Computed values

Formula, System, Method, Remark, Result
m-hafnium dioxide, "H interstitial defect adjacent to a substitutional Ca impurity at the Hf site, charge 0, spin 1/2, about C1 symmetry, nucleus: H with 1 O at 0.99 Å, 1 Ca at 2.18 Å and 1 Hf at 2.43 Å, part of the defect, 2.99 Å from the atom with the most spin", HSE06, this charge is never the stable one, ¹H HFC Axx (principal value of smallest magnitude) -1.80 MHz; middle principal ¹H HFC value by magnitude -3.36 MHz; ¹H HFC Azz (principal value of largest magnitude) 3.89 MHz
gas-phase reaction Pt(OAc)2 → Pt(OAc) + OAc, -, CCSD(T)//PBE0-D3(BJ), not checked against measurements; the program warned about an electronic state, "bond dissociation enthalpy, ΔH_298 474.4 kJ mol⁻¹"